Computed values

transition-state theory on optB88-vdW//r²SCAN+rVV10 gives the reaction O-H* + Ru(cymene)(chd) → O-Ru(cymene)(chd·H)* (Ru(cymene)(chd) = (1,3-cyclohexadiene)(p-cymene)ruthenium) on methylated a-SiO2 slab modeling SiOCH, bearing 2.8 Si-CH3 groups and 1.4 OH groups per nm² (supercell area 1.45 nm², p_gas = 10 Pa) (remark: r2SCAN+rVV10 missed its lab check on sticking probabilities; a lower path may exist; one patch of a glass that a learned potential made; the product can fall back, so it assumes a further step that takes 1 s; the slab may have a lower form) a base-10 logarithm of the per-site net rate in s⁻¹ at 150 °C, assuming no competing reactions of -6.5, a base-10 logarithm of the per-site net rate in s⁻¹ at 250 °C, assuming no competing reactions of -8.4, a base-10 logarithm of the per-site net rate in s⁻¹ at 350 °C, assuming no competing reactions of -9.7 and a base-10 logarithm of the per-site net rate in s⁻¹ at 450 °C, assuming no competing reactions of -10.6. transition-state theory on optB88-vdW//r²SCAN+rVV10 gives the reaction N-[C4H8O]* + Mo(NtBu)2(NMe2)2 → N-Mo(NtBu)2(NMe2)* + [C4H8O]NMe2* (Mo(NtBu)2(NMe2)2 = bis(tert-butylimido)bis(dimethylamido)molybdenum) at a full inhibitor layer of butanal (bound by butanal → C4H8O*; 0.9 per nm²) on a-Si3N4 slab terminated by NH2 (4.3 nm⁻²) and NH (4.3 nm⁻²) (supercell area 1.16 nm², p_gas = 10 Pa) (remark: not checked against measurements; crowded by its periodic images; from a constrained structure, not a true saddle; its edge-sharing tetrahedra may be unusually reactive; one patch of a glass that a learned potential made; the final products' energy is unknown; the slab has a lower form; with estimated vibrations) a base-10 logarithm of the per-site net rate in s⁻¹ at 150 °C, assuming no competing reactions of -51.0, a base-10 logarithm of the per-site net rate in s⁻¹ at 250 °C, assuming no competing reactions of -40.2 and a base-10 logarithm of the per-site net rate in s⁻¹ at 350 °C, assuming no competing reactions of -34.5. transition-state theory on optB88-vdW//r²SCAN+rVV10 gives the reaction HfCp(NMe2)3 → Hf(C5H5)(NMe2)2* + NMe2* (HfCp(NMe2)3 = (cyclopentadienyl)tris(dimethylamido)hafnium) at a full inhibitor layer of butylphosphonic acid (bound by BuPO3H2 → PC4H10O3* + ½ H2; 5.7 per nm²) on clean (0001) facet of Ru (supercell area 1.57 nm², p_gas = 10 Pa) (remark: not checked against measurements; a surface atom is drawn up, over an unknown barrier; from a constrained structure, not a true saddle; the final products' energy is unknown; the reference layer relaxed to a lower form; the top may be a constrained point on the way into the layer; with estimated vibrations) a base-10 logarithm of the per-site net rate in s⁻¹ at 150 °C, assuming no competing reactions of -71.5, a base-10 logarithm of the per-site net rate in s⁻¹ at 250 °C, assuming no competing reactions of -59.2 and a base-10 logarithm of the per-site net rate in s⁻¹ at 350 °C, assuming no competing reactions of -50.8.